DFT results

Compound  Space group  Theory  Remark  Hole effective mass (harmonic mean over directions) [mₑ]
KSrSCl  R3m  TASK  doubtful  2.413
Cd2Cl2P  C2/m  DFT-PBEsol  doubtful  0.971